Simulation summary

[TASK] Si dangling bond backed by two O and one Si near the SiO₂/Si(001) interface (model 2), 0.9 Å into the amorphous SiO2 from interface 1 (remark: one site in one model; shallow levels aren't counted; the defect moves or rebonds away from this site): charge state stable for all Fermi levels in the Si band gap = 1 e